First-principles data

r²SCAN with spin-orbit coupling in second variation gives trigonal CsMnReCl7 (#156) a μ_orb of the most magnetic atom (r2SCAN) of 0.000 μB.

r²SCAN with spin-orbit coupling in second variation predicts that FeSbO3 (P4mm) has a μ_orb of the most magnetic atom (r2SCAN) of 0.015 μB.

r²SCAN with spin-orbit coupling in second variation predicts that modderite (cobalt arsenide) has a μ_orb of the most magnetic atom (r2SCAN) of 0.010 μB.

r²SCAN with spin-orbit coupling in second variation gives WFeB (Pnma) a μ_orb of the most magnetic atom (r2SCAN) of 0.112 μB.